Computed values

Within DD-RSH-CAM with spin-orbit coupling, CsTaO₃ (No. 99) is found to have a calculated energy gap of 5.67 eV.